Relaxed structures from a DFT study of BeTe (F-43m); in shear on (111) along [-1-12]

They can include metastable forms, forms that only their symmetry keeps from distorting, and reference structures, such as a clean host or a free molecule. Many lattices were held, and may come from another functional.

The crystal (BeTe), relaxed in r2SCAN with its shear strain held at 1.4% and its other strains free:
{"group": "Cm", "cell": {"a": 6.945, "b": 3.998, "c": 3.98, "beta": 124.76}, "sites": [["Be", "2a", 0.4998, 0.5, 0.0001], ["Te", "2a", 0.2502, 0, 0.7499]]}

The crystal (BeTe), relaxed in r2SCAN with its shear strain held at 3.5% and its other strains free:
{"group": "Cm", "cell": {"a": 6.958, "b": 3.99, "c": 3.945, "beta": 123.98}, "sites": [["Be", "2a", 0.4994, 0.5, 0.0002], ["Te", "2a", 0.2506, 0, 0.7498]]}

The crystal (BeTe), relaxed in r2SCAN with its shear strain held at 7% and its other strains free:
{"group": "Cm", "cell": {"a": 6.972, "b": 3.976, "c": 3.889, "beta": 122.6}, "sites": [["Be", "2a", 0.4988, 0.5, 0.0008], ["Te", "2a", 0.2512, 0, 0.7492]]}

The crystal (BeTe), relaxed in r2SCAN with its shear strain held at 10.5% and its other strains free:
{"group": "Cm", "cell": {"a": 6.977, "b": 3.964, "c": 3.837, "beta": 121.1}, "sites": [["Be", "2a", 0.4982, 0.5, 0.0018], ["Te", "2a", 0.2518, 0, 0.7482]]}

The crystal (BeTe), relaxed in r2SCAN with its shear strain held at 14% and its other strains free:
{"group": "Cm", "cell": {"a": 6.972, "b": 3.953, "c": 3.791, "beta": 119.49}, "sites": [["Be", "2a", 0.4976, 0.5, 0.0032], ["Te", "2a", 0.2524, 0, 0.7468]]}

The crystal (BeTe), relaxed in r2SCAN with its shear strain held at 17.5% and its other strains free:
{"group": "Cm", "cell": {"a": 6.956, "b": 3.944, "c": 3.751, "beta": 117.75}, "sites": [["Be", "2a", 0.4969, 0.5, 0.0049], ["Te", "2a", 0.2531, 0, 0.7451]]}

The crystal (BeTe), relaxed in r2SCAN with its shear strain held at 21% and its other strains free:
{"group": "Cm", "cell": {"a": 6.931, "b": 3.937, "c": 3.718, "beta": 115.89}, "sites": [["Be", "2a", 0.496, 0.5, 0.0066], ["Te", "2a", 0.254, 0, 0.7434]]}

The crystal (BeTe), relaxed in r2SCAN with its shear strain held at 24.5% and its other strains free:
{"group": "Cm", "cell": {"a": 6.9, "b": 3.931, "c": 3.694, "beta": 113.94}, "sites": [["Be", "2a", 0.4945, 0.5, 0.0075], ["Te", "2a", 0.2555, 0, 0.7425]]}

The crystal (BeTe), relaxed in r2SCAN with its shear strain held at 28% and its other strains free:
{"group": "Cm", "cell": {"a": 6.865, "b": 3.926, "c": 3.685, "beta": 111.87}, "sites": [["Be", "2a", 0.4921, 0.5, 0.0067], ["Te", "2a", 0.2579, 0, 0.7433]]}

The crystal (BeTe), relaxed in r2SCAN with its shear strain held at 31.5% and its other strains free:
{"group": "Cm", "cell": {"a": 6.837, "b": 3.924, "c": 3.717, "beta": 109.64}, "sites": [["Be", "2a", 0.4871, 0.5, 0.9985], ["Te", "2a", 0.2629, 0, 0.7515]]}

The crystal (BeTe), relaxed in r2SCAN with its shear strain held at 30.63% and its other strains free:
{"group": "Cm", "cell": {"a": 6.84, "b": 3.924, "c": 3.699, "beta": 110.23}, "sites": [["Be", "2a", 0.489, 0.5, 0.0027], ["Te", "2a", 0.261, 0, 0.7473]]}

The crystal (BeTe), relaxed in r2SCAN with its shear strain held at 29.75% and its other strains free:
{"group": "Cm", "cell": {"a": 6.848, "b": 3.925, "c": 3.693, "beta": 110.78}, "sites": [["Be", "2a", 0.4902, 0.5, 0.0042], ["Te", "2a", 0.2598, 0, 0.7458]]}

The crystal (BeTe), relaxed in PBEsol with its shear strain held at 1.4% and its other strains free:
{"group": "Cm", "cell": {"a": 6.884, "b": 3.962, "c": 3.945, "beta": 124.76}, "sites": [["Be", "2a", 0.4997, 0.5, 0], ["Te", "2a", 0.2503, 0, 0.75]]}

The crystal (BeTe), relaxed in PBEsol with its shear strain held at 3.5% and its other strains free:
{"group": "Cm", "cell": {"a": 6.897, "b": 3.954, "c": 3.91, "beta": 123.99}, "sites": [["Be", "2a", 0.4993, 0.5, 0.0002], ["Te", "2a", 0.2507, 0, 0.7498]]}

The crystal (BeTe), relaxed in PBEsol with its shear strain held at 7% and its other strains free:
{"group": "Cm", "cell": {"a": 6.911, "b": 3.94, "c": 3.854, "beta": 122.61}, "sites": [["Be", "2a", 0.4986, 0.5, 0.0009], ["Te", "2a", 0.2514, 0, 0.7491]]}

The crystal (BeTe), relaxed in PBEsol with its shear strain held at 10.5% and its other strains free:
{"group": "Cm", "cell": {"a": 6.915, "b": 3.927, "c": 3.803, "beta": 121.11}, "sites": [["Be", "2a", 0.498, 0.5, 0.002], ["Te", "2a", 0.252, 0, 0.748]]}

The crystal (BeTe), relaxed in PBEsol with its shear strain held at 14% and its other strains free:
{"group": "Cm", "cell": {"a": 6.909, "b": 3.916, "c": 3.756, "beta": 119.5}, "sites": [["Be", "2a", 0.4973, 0.5, 0.0037], ["Te", "2a", 0.2527, 0, 0.7463]]}

The crystal (BeTe), relaxed in PBEsol with its shear strain held at 17.5% and its other strains free:
{"group": "Cm", "cell": {"a": 6.892, "b": 3.907, "c": 3.715, "beta": 117.75}, "sites": [["Be", "2a", 0.4965, 0.5, 0.0057], ["Te", "2a", 0.2535, 0, 0.7443]]}

The crystal (BeTe), relaxed in PBEsol with its shear strain held at 21% and its other strains free:
{"group": "Cm", "cell": {"a": 6.865, "b": 3.9, "c": 3.682, "beta": 115.89}, "sites": [["Be", "2a", 0.4956, 0.5, 0.0079], ["Te", "2a", 0.2544, 0, 0.7421]]}

The crystal (BeTe), relaxed in PBEsol with its shear strain held at 24.5% and its other strains free:
{"group": "Cm", "cell": {"a": 6.83, "b": 3.894, "c": 3.655, "beta": 113.94}, "sites": [["Be", "2a", 0.4943, 0.5, 0.01], ["Te", "2a", 0.2557, 0, 0.74]]}

The crystal (BeTe), relaxed in PBEsol with its shear strain held at 28% and its other strains free:
{"group": "Cm", "cell": {"a": 6.794, "b": 3.889, "c": 3.636, "beta": 111.92}, "sites": [["Be", "2a", 0.4925, 0.5, 0.0113], ["Te", "2a", 0.2575, 0, 0.7387]]}

The crystal (BeTe), relaxed in PBEsol with its shear strain held at 35% and its other strains free:
{"group": "Cm", "cell": {"a": 6.738, "b": 3.885, "c": 3.655, "beta": 107.71}, "sites": [["Be", "2a", 0.4854, 0.5, 0.0043], ["Te", "2a", 0.2646, 0, 0.7457]]}

The crystal (BeTe), relaxed in PBEsol with its shear strain held at 33.25% and its other strains free:
{"group": "Cm", "cell": {"a": 6.739, "b": 3.886, "c": 3.635, "beta": 108.76}, "sites": [["Be", "2a", 0.4882, 0.5, 0.0096], ["Te", "2a", 0.2618, 0, 0.7404]]}

The crystal (BeTe), relaxed in PBEsol with its shear strain held at 31.5% and its other strains free:
{"group": "Cm", "cell": {"a": 6.757, "b": 3.887, "c": 3.633, "beta": 109.81}, "sites": [["Be", "2a", 0.4898, 0.5, 0.0105], ["Te", "2a", 0.2602, 0, 0.7395]]}

The crystal (BeTe), relaxed in PBEsol with its shear strain held at 34.12% and its other strains free:
{"group": "Cm", "cell": {"a": 6.738, "b": 3.885, "c": 3.642, "beta": 108.25}, "sites": [["Be", "2a", 0.487, 0.5, 0.0075], ["Te", "2a", 0.263, 0, 0.7425]]}

The crystal (BeTe), relaxed in PBEsol with its shear strain held at 32.39% and its other strains free:
{"group": "Cm", "cell": {"a": 6.747, "b": 3.887, "c": 3.634, "beta": 109.28}, "sites": [["Be", "2a", 0.489, 0.5, 0.0101], ["Te", "2a", 0.261, 0, 0.7399]]}

The crystal (BeTe), relaxed in RPBE with its shear strain held at 1.4% and its other strains free:
{"group": "Cm", "cell": {"a": 7.015, "b": 4.039, "c": 4.02, "beta": 124.76}, "sites": [["Be", "2a", 0.4998, 0.5, 0], ["Te", "2a", 0.2502, 0, 0.75]]}

The crystal (BeTe), relaxed in RPBE with its shear strain held at 3.5% and its other strains free:
{"group": "Cm", "cell": {"a": 7.027, "b": 4.03, "c": 3.984, "beta": 123.98}, "sites": [["Be", "2a", 0.4994, 0.5, 0.0002], ["Te", "2a", 0.2506, 0, 0.7498]]}

The crystal (BeTe), relaxed in RPBE with its shear strain held at 7% and its other strains free:
{"group": "Cm", "cell": {"a": 7.04, "b": 4.018, "c": 3.927, "beta": 122.59}, "sites": [["Be", "2a", 0.4988, 0.5, 0.0007], ["Te", "2a", 0.2512, 0, 0.7493]]}

The crystal (BeTe), relaxed in RPBE with its shear strain held at 10.5% and its other strains free:
{"group": "Cm", "cell": {"a": 7.044, "b": 4.006, "c": 3.875, "beta": 121.1}, "sites": [["Be", "2a", 0.4982, 0.5, 0.0017], ["Te", "2a", 0.2518, 0, 0.7483]]}

The crystal (BeTe), relaxed in RPBE with its shear strain held at 14% and its other strains free:
{"group": "Cm", "cell": {"a": 7.038, "b": 3.996, "c": 3.827, "beta": 119.49}, "sites": [["Be", "2a", 0.4976, 0.5, 0.003], ["Te", "2a", 0.2524, 0, 0.747]]}

The crystal (BeTe), relaxed in RPBE with its shear strain held at 17.5% and its other strains free:
{"group": "Cm", "cell": {"a": 7.022, "b": 3.988, "c": 3.787, "beta": 117.75}, "sites": [["Be", "2a", 0.4969, 0.5, 0.0046], ["Te", "2a", 0.2531, 0, 0.7454]]}

The crystal (BeTe), relaxed in RPBE with its shear strain held at 21% and its other strains free:
{"group": "Cm", "cell": {"a": 6.996, "b": 3.981, "c": 3.753, "beta": 115.89}, "sites": [["Be", "2a", 0.4958, 0.5, 0.0062], ["Te", "2a", 0.2542, 0, 0.7438]]}

The crystal (BeTe), relaxed in RPBE with its shear strain held at 24.5% and its other strains free:
{"group": "Cm", "cell": {"a": 6.964, "b": 3.976, "c": 3.729, "beta": 113.93}, "sites": [["Be", "2a", 0.4943, 0.5, 0.007], ["Te", "2a", 0.2557, 0, 0.743]]}

The crystal (BeTe), relaxed in RPBE with its shear strain held at 28% and its other strains free:
{"group": "Cm", "cell": {"a": 6.928, "b": 3.971, "c": 3.721, "beta": 111.85}, "sites": [["Be", "2a", 0.4918, 0.5, 0.0059], ["Te", "2a", 0.2582, 0, 0.7441]]}

The crystal (BeTe), relaxed in RPBE with its shear strain held at 31.5% and its other strains free:
{"group": "Cm", "cell": {"a": 6.905, "b": 3.97, "c": 3.774, "beta": 109.52}, "sites": [["Be", "2a", 0.4857, 0.5, 0.9943], ["Te", "2a", 0.2643, 0, 0.7557]]}

The crystal (BeTe), relaxed in RPBE with its shear strain held at 30.63% and its other strains free:
{"group": "Cm", "cell": {"a": 6.903, "b": 3.968, "c": 3.737, "beta": 110.19}, "sites": [["Be", "2a", 0.4885, 0.5, 0.0014], ["Te", "2a", 0.2615, 0, 0.7486]]}

The crystal (BeTe), relaxed in RPBE with its shear strain held at 28.97% and its other strains free:
{"group": "Cm", "cell": {"a": 6.918, "b": 3.97, "c": 3.725, "beta": 111.24}, "sites": [["Be", "2a", 0.4907, 0.5, 0.0045], ["Te", "2a", 0.2593, 0, 0.7455]]}

The crystal (BeTe), relaxed in RPBE with its shear strain held at 29.75% and its other strains free:
{"group": "Cm", "cell": {"a": 6.91, "b": 3.97, "c": 3.728, "beta": 110.75}, "sites": [["Be", "2a", 0.4898, 0.5, 0.0035], ["Te", "2a", 0.2602, 0, 0.7465]]}
